DFT results

r2SCAN run on YAlGe (Cmcm) finished: ΔEf = -0.72 eV per atom
PBE run on V3Cr4Si2B10 (Cmmm) finished: ΔEf = -0.58 eV per atom